Relaxed structures from a DFT study of a Ge vacancy near the interface of HfO2 on Ge(001)

They can include metastable forms and reference structures, such as a clean host or a free molecule. Learned potentials proposed many of the starting structures, and made any amorphous part.

A periodic cell (Ge175H8Hf74O172, charge -4), relaxed in HSE06:
429
Lattice="11.3521 11.3521 0 -11.3521 11.3521 0 -0.0988 -0.4446 27.7928" pbc="T T T"
Ge -0.275 20.159 0.422
Ge 0.42 2.487 0.487
Ge 5.967 7.937 0.459
Ge -5.525 7.975 0.483
Ge -0.232 8.723 0.518
Ge 0.358 13.757 0.534
Ge -3.138 16.849 0.547
Ge -3.232 5.543 0.555
Ge -8.675 11.402 0.597
Ge 2.669 11.362 0.604
Ge 3.34 5.015 0.671
Ge -2.542 11.257 0.686
Ge 8.794 11.327 0.676
Ge -6.212 14.606 0.681
Ge 5.095 14.581 0.677
Ge 3.287 16.335 0.699
Ge -1.54 7.002 1.722
Ge -4.27 9.778 1.718
Ge 7.118 9.788 1.722
Ge -1.498 18.379 1.672
Ge 4.28 6.908 1.925
Ge -7.13 12.726 1.929
Ge 4.198 12.701 1.94
Ge 1.507 4.099 1.975
Ge 1.328 9.881 2.007
Ge 1.463 15.407 1.985
Ge 4.204 18.246 1.95
Ge 1.296 21.26 1.956
Ge -1.232 1.415 2.055
Ge -1.267 12.713 2.103
Ge -4.404 15.483 2.076
Ge 6.918 15.452 2.062
Ge -0.05 5.59 3.187
Ge -5.673 11.225 3.209
Ge 5.68 11.213 3.208
Ge -0.053 16.953 3.173
Ge -2.878 8.407 3.273
Ge 2.822 8.394 3.275
Ge -2.844 19.755 3.257
Ge 2.761 19.759 3.257
Ge -2.857 14.095 3.371
Ge 8.506 14.099 3.354
Ge 5.644 5.606 3.497
Ge 0.019 11.238 3.548
Ge -11.334 11.266 3.514
Ge -8.544 14.018 3.468
Ge 2.785 13.994 3.479
Ge 5.621 16.951 3.484
Ge -1.437 4.216 4.726
Ge 1.378 6.968 4.676
Ge -7.124 9.828 4.659
Ge 4.254 9.833 4.698
Ge -4.267 12.608 4.716
Ge 7.091 12.604 4.7
Ge -1.435 15.576 4.722
Ge 1.361 18.32 4.677
Ge -4.277 7.041 4.791
Ge 7.098 7.056 4.793
Ge -1.485 9.786 4.788
Ge -7.137 15.49 4.83
Ge 4.203 15.475 4.825
Ge -1.474 21.155 4.768
Ge 1.417 12.648 4.947
Ge -9.93 12.663 4.918
Ge -0.031 19.726 6.144
Ge -0.039 2.788 6.207
Ge -2.841 5.618 6.183
Ge 2.777 5.581 6.166
Ge -0.016 8.373 6.152
Ge 5.648 8.447 6.189
Ge -5.732 8.455 6.163
Ge -8.469 11.213 6.211
Ge -2.881 11.239 6.187
Ge 2.873 11.201 6.244
Ge 8.466 11.225 6.182
Ge 5.678 14.038 6.152
Ge -5.666 14.058 6.162
Ge -0.051 14.143 6.21
Ge 2.757 16.92 6.164
Ge -2.842 16.968 6.188
Ge -1.476 1.33 7.58
Ge -4.272 4.148 7.551
Ge 1.385 4.202 7.627
Ge -1.424 7.001 7.625
Ge 4.186 7.019 7.577
Ge -4.3 9.842 7.6
Ge 1.394 9.782 7.596
Ge 7.06 9.85 7.635
Ge -7.064 12.662 7.617
Ge -1.462 12.681 7.597
Ge 4.291 12.658 7.632
Ge -4.275 15.518 7.576
Ge 1.389 15.528 7.644
Ge -1.431 18.364 7.632
Ge 4.187 18.352 7.556
Ge 1.4 21.141 7.557
Ge -0.025 -0.121 8.95
Ge -2.86 2.771 9.017
Ge 2.856 2.767 8.987
Ge -5.734 5.562 8.951
Ge 5.629 5.594 8.974
Ge -2.833 8.478 9.009
Ge -0.031 11.238 8.984
Ge -2.858 14.127 9.016
Ge 2.818 14.063 9.029
Ge 2.778 19.742 9.02
Ge 0.011 5.629 9.067
Ge 2.782 8.386 9.058
Ge 8.492 8.435 9.052
Ge 5.65 11.225 9.082
Ge -5.653 11.268 9.055
Ge -0.037 16.94 9.058
Ge 1.394 1.32 10.316
Ge -4.287 6.994 10.309
Ge -1.4 4.171 10.427
Ge 7 7.041 10.417
Ge -7.127 9.822 10.38
Ge 1.473 12.545 10.416
Ge 7.085 12.699 10.427
Ge 4.228 15.526 10.444
Ge 4.22 4.213 10.453
Ge -1.334 9.773 10.492
Ge 4.14 9.868 10.463
Ge 9.949 9.862 10.47
Ge -4.222 12.698 10.468
Ge -1.428 15.506 10.472
Ge 1.348 18.372 10.496
Ge 1.318 7.071 10.559
Ge -8.558 11.274 11.737
Ge 0.043 2.696 11.81
Ge -2.843 5.66 11.757
Ge -5.713 8.371 11.754
Ge 0.04 13.995 11.769
Ge -5.647 14.149 11.832
Ge -2.893 16.994 11.802
Ge 2.841 5.671 11.888
Ge 5.49 8.366 11.854
Ge -2.697 11.34 11.852
Ge 8.572 11.35 11.861
Ge 5.601 14.034 11.852
Ge 2.732 16.908 11.882
Ge 2.515 10.934 12.009
Ge -0.033 19.799 11.993
Ge 0.26 8.726 12.174
Ge -4.271 9.906 13.041
Ge 6.969 9.982 13.04
Ge -4.109 4.044 13.091
Ge 4.041 12.565 13.082
Ge -7.187 12.74 13.126
Ge 1.355 4.21 13.233
Ge -7.169 6.982 13.237
Ge -1.385 7.064 13.217
Ge -9.885 9.938 13.316
Ge 1.317 15.447 13.27
Ge -4.181 15.509 13.285
Ge -1.33 1.362 13.376
Ge -1.18 12.614 13.417
Ge -1.535 18.369 13.379
Ge 3.833 7.292 13.486
Ge -5.462 5.614 14.281
Ge 5.63 5.782 14.292
Ge -5.833 11.187 14.369
Ge -0.551 5.131 14.454
Ge -3.15 8.319 14.504
Ge 8.061 8.423 14.527
Ge 5.603 11.373 14.487
Ge -2.212 14.565 14.549
Ge -0.556 16.423 14.476
Ge 2.622 2.6 14.625
Ge -2.246 3.315 14.561
Ge -8.17 8.766 14.628
Ge 2.707 13.913 14.638
O -4.57 7.177 14.69
O 6.704 7.231 14.742
Ge 0.281 0.144 14.853
Ge 1.45 8.882 15.072
Ge 0.5 11.467 15.142
O -6.971 10.045 15.203
H 6.486 12.311 15.37
O 1.482 1.408 15.478
O 4.808 10.197 15.471
H -5.043 11.867 15.5
O 1.63 12.871 15.712
O 3.835 14.583 15.743
H -0.103 5.39 15.883
H -0.109 16.663 15.91
O -5.469 5.223 16.018
O -5.684 16.665 16.04
O -7.844 14.229 16.111
O -8.735 8.507 16.247
O 2.85 8.5 16.201
O -3.4 8.786 16.226
O -2.658 3.038 16.276
O 2.934 5.658 16.333
O 7.89 8.838 16.255
O 10.965 10.798 16.293
O -2.464 14.283 16.33
O 3.065 17.092 16.284
O 0.413 8.423 16.541
O -0.564 11.433 16.622
O -2.929 17.262 16.64
O -2.879 5.923 16.693
Hf -4.771 7.129 16.828
Hf 6.569 7.13 16.876
O 0.127 19.165 16.87
O -6.331 8.154 17.163
Hf 4.119 9.806 17.303
O -3.295 11.726 17.292
Hf -3.885 4.174 17.426
Hf 1.969 7.059 17.415
O -9.194 10.773 17.39
O -6.966 11.986 17.357
O 4.297 12.049 17.443
O -5.478 14.406 17.408
Hf 4.035 15.771 17.38
Hf 1.864 18.206 17.398
Hf 4.032 4.482 17.452
O 4.96 7.975 17.475
Hf -7.296 9.89 17.511
O 2.074 10.627 17.452
O 8.108 11.887 17.47
O 5.768 14.411 17.501
Hf -3.74 15.526 17.45
Hf -8.893 12.776 17.618
O 0.26 5.967 17.891
Hf 2.417 12.559 17.947
O 2.265 14.604 17.939
Hf 0.435 21.014 17.855
Hf -5.055 12.51 17.957
Hf 6.206 12.502 17.991
Hf -1.531 12.789 18.011
O 0.227 17.003 18.011
Hf -1.511 18.21 18.022
O 2.186 3.444 18.071
Hf -3.196 9.804 18.124
Hf 8.19 9.925 18.144
Hf -1.672 6.625 18.247
Hf 0.254 9.951 18.175
O 6.084 10.34 18.172
O -5.575 5.659 18.338
O -5.231 10.319 18.251
O -1.45 20.234 18.272
O -1.395 8.61 18.401
O -5.309 16.914 18.402
O 0.461 1.325 18.506
Hf -1.657 1.637 18.507
O -3.723 7.688 18.55
O 7.745 7.676 18.526
O 2.912 5.797 18.837
O 0.504 12.361 18.777
O -3.286 13.843 18.82
O -0.822 14.601 18.828
O 2.795 16.915 18.837
O 1.978 19.677 18.78
O -0.943 3.649 18.855
O 7.967 14.085 18.923
O -3.125 5.231 18.986
O 1.642 8.39 18.972
O -1.618 10.961 18.951
O -2.773 16.452 18.966
O 9.753 11.098 19.147
Hf 0.871 4.387 19.2
Hf 0.942 15.521 19.154
O 3.869 9.835 19.463
O -7.387 9.953 19.534
O -8.483 12.564 19.682
O -10.511 10.285 19.793
O -7.081 15.139 19.792
Hf -4.646 6.433 19.928
O 5.738 12.33 19.892
O -5.571 12.363 19.867
O 2.846 12.429 19.949
Hf -4.4 17.776 19.94
O 4.232 15.075 19.981
O -1.193 18.253 20.001
O 7.627 10.18 20.111
O -1.184 6.116 20.175
O -3.59 10.092 20.152
O 0.424 10.239 20.223
Hf 5.609 10.224 20.437
Hf -2.281 15.008 20.397
Hf 0.979 0.886 20.507
Hf -2.288 4.04 20.48
O 6.036 8.146 20.517
O -5.401 8.178 20.526
Hf -5.598 10.264 20.533
O -1.475 1.796 20.645
O 1.162 2.94 20.737
Hf -8.916 9.138 20.66
Hf 2.399 9.106 20.738
Hf 3.47 5.485 20.774
Hf -6.942 13.473 20.819
O 1.247 14.305 20.784
Hf 3.355 16.758 20.821
O 1.283 5.483 20.93
Hf 0.898 12.279 20.934
O -1.236 12.87 20.888
O 1.235 16.863 20.912
Hf -1.769 10.349 21.027
Hf 4.426 13.414 20.996
Hf 9.257 10.759 21.118
O -3.502 16.526 21.225
O 3.347 18.711 21.245
O -3.549 5.477 21.322
O 3.366 7.391 21.322
O 5.408 5.799 21.446
O -6.037 5.784 21.471
O -0.88 15.798 21.592
Hf -0.355 18.081 21.7
O -1.845 8.501 21.891
O -9.342 10.881 21.9
O -0.899 4.159 21.972
Hf -0.424 6.672 21.96
O -7.184 9.569 21.992
O 4.195 9.595 21.963
O 0.882 19.71 22.012
O -1.827 20.382 22.005
O -3.329 3.146 22.102
O 0.879 8.23 22.101
O 1.96 10.8 22.073
O -3.213 14.287 22.138
O -0.402 0.086 22.169
O -5.912 11.657 22.248
O 5.346 11.741 22.288
O 3.101 4.4 22.434
Hf -6.241 7.771 22.378
Hf 5.194 7.793 22.365
O -3.003 11.371 22.444
O -8.141 13.131 22.422
O -5.956 14.433 22.439
Hf 1.072 3.952 22.545
O -0.511 11.045 22.511
O 8.242 11.803 22.479
O 3.127 13.128 22.51
O 5.239 14.55 22.632
Hf 0.88 15.308 22.557
O 2.884 15.838 22.599
Hf -1.699 2.063 22.822
Hf -4.639 4.555 22.767
O -4.625 9.189 22.812
O 6.734 9.308 22.793
Hf -4.569 15.832 22.761
Hf -1.834 12.978 22.85
O 0.347 13.335 23.073
O -1.85 18.007 23.076
Hf -7.734 11.237 23.236
O 6.845 6.774 23.26
Hf 3.585 11.236 23.335
Hf 0.533 21.292 23.257
O 0.323 2.232 23.435
O -1.843 6.41 23.426
O -4.665 6.701 23.38
O 0.731 5.763 23.492
Hf 0.649 9.702 23.482
Hf 8.413 8.353 23.601
O 0.378 17.027 23.63
Hf -2.993 8.17 23.678
Hf -4.604 11.082 23.802
Hf 6.697 11.197 23.806
Hf -7.454 14.588 23.882
Hf 3.672 14.594 24.015
O 2.539 9.664 24.208
O -8.972 9.82 24.178
O -6.828 7.516 24.302
O 4.7 7.489 24.318
O -1.543 14.753 24.425
O -0.953 20.482 24.449
O -1.939 3.462 24.461
O -0.985 8.899 24.474
O 1.964 3.75 24.604
O -6.404 10.48 24.642
O 1.648 14.985 24.643
O -6.213 16.055 24.557
O -3.714 16.058 24.602
O -4.124 4.636 24.741
O 4.955 10.489 24.683
O 9.42 12.407 24.671
O -4.004 12.875 24.683
Hf -1.776 16.851 24.712
O -1.445 12.303 24.797
O -3.274 9.911 24.892
O 8.041 10.023 24.888
O 2.85 12.704 24.88
O -8.207 12.791 24.855
O 6.761 12.946 24.91
O 4.657 16.109 24.917
O -10.988 11.282 25.004
Hf -2.11 5.403 25.145
Hf 0.834 12.988 25.073
Hf 1.167 1.775 25.208
Hf 6.281 6.347 25.196
O 0.495 10.945 25.213
Hf -5.396 6.299 25.29
O -3.078 18.439 25.337
Hf 1.431 5.699 25.441
O -3.317 7.051 25.483
Hf -7.8 8.852 25.524
Hf 1.376 17.02 25.489
Hf 3.716 8.802 25.581
Hf 9.812 10.672 25.59
O 2.24 7.451 25.733
Hf -1.488 10.461 25.652
O 2.135 18.814 25.702
Hf -2.591 13.71 25.818
Hf 8.31 13.704 25.759
O -0.392 5.713 26.113
O -0.432 17.088 26.178
O -0.132 2.488 26.645
O 5.356 7.819 26.616
O -6.207 7.816 26.651
O -0.336 13.676 26.701
O 2.581 4.87 26.901
H 0.318 19.358 26.91
O -2.779 4.134 26.973
H 0.373 7.894 27.021
O -2.694 11.797 27.001
O 8.578 11.947 27.038
O 2.443 16.21 26.97
H -5.846 13.785 27.056
H 5.468 13.76 27.054
O -2.779 15.255 27.113
O -8.073 9.948 27.185
O 3.342 9.905 27.232
O -4.531 17.421 27.549
O -4.698 6.073 27.624
O -1.433 9.639 27.64
O 9.9 9.768 27.574
O -9.799 12.227 27.588
O 1.486 12.167 27.661
